Computed values

When Ga2In2AsSb3 in Pm (-3% biaxial strain in the (100) plane, other dimensions held) is calculated with DFT-LDA, the energy difference ΔE with respect to the unstrained lattice is 23.08 meV/atom and the average in-plane stress (σxx + σyy)/2 (tensile > 0) is -4.518 GPa.
We ran rigid-ion Morse (force field) on ordered Sn0.25Ge0.5Si0.25O2 in P-1, #2 (under biaxial strain of +2% in the (001) plane) and found that its energy difference ΔE with respect to the unstrained lattice is 10.88 meV/atom and its average in-plane stress (σxx + σyy)/2 (tensile > 0) is 8.528 GPa.
We ran PET-MAD-S 1.6 (machine-learned potential) on Si-XII (under biaxial strain of -2% in the (0001) plane) and found that its energy difference ΔE with respect to the unstrained lattice is 9.571 meV/atom and its average in-plane stress (σxx + σyy)/2 (tensile > 0) is -4.255 GPa.
We ran r2SCAN meta-GGA on LiAsF6 in R-3 (-1.6% biaxial strain in the (0001) plane) (remark: doubtful: the pseudopotential, basis or grid may have caused an error) and found that its energy difference ΔE with respect to the unstrained lattice is 1.705 meV/atom and its average in-plane stress (σxx + σyy)/2 (tensile > 0) is -0.747 GPa.
We ran DFT (PBEsol) on beta-Zn2V2O7 in C2/m (-2.4% uniaxial strain along [100]) and found that its energy difference ΔE with respect to the unstrained lattice is 1.865 meV/atom and its axial stress under uniaxial loading (tensile positive) is -2.014 GPa.
When ordered YSc1.5Al0.5N3 in P3m1, #156 (under biaxial strain of +1% in the (0001) plane) is calculated with DFT-LDA, the energy difference ΔE with respect to the unstrained lattice is 3.134 meV/atom and the average in-plane stress (σxx + σyy)/2 (tensile > 0) is 4.494 GPa.
When CoNiO2 in P2/m (+1.6% biaxial strain in the (100) plane) is calculated with PET-OMat-S (machine-learned potential) (remark: doubtful), the energy difference ΔE with respect to the unstrained lattice is 4.625 meV/atom and the average in-plane stress (σxx + σyy)/2 (tensile > 0) is 4.692 GPa.
We ran DFT-LDA on hexagonal BN (-0.8% [1-100] uniaxial strain) and found that its energy difference ΔE with respect to the unstrained lattice is 1.515 meV/atom and its axial stress under uniaxial loading (tensile positive) is -6.939 GPa.